Calculated properties

Calculations on an O atom (neighbours Ga at 1.82 Å (which has 4 O), Zn at 1.98 Å (5 O), In at 2.26 Å (6 O), Zn at 2.29 Å (4 O); 3.9 Å from the defect) at interstitial H (charge -1; as H on metal; nearest metals Ga at 1.6 Å, Zn at 1.8 Å, Zn at 2.9 Å, Ga at 3.1 Å and Zn at 3.5 Å) in InGaZnO4 in the amorphous state with LAK on r²SCAN geometries (remark: such values missed their lab check; a learned potential made the glass; usually not the lowest form at this charge; includes a lasting rearrangement of the glass; the sign means little, as η is near 1) yield a quadrupole coupling C_Q of ¹⁷O of -3.16 MHz and a field-gradient asymmetry η of 0.89.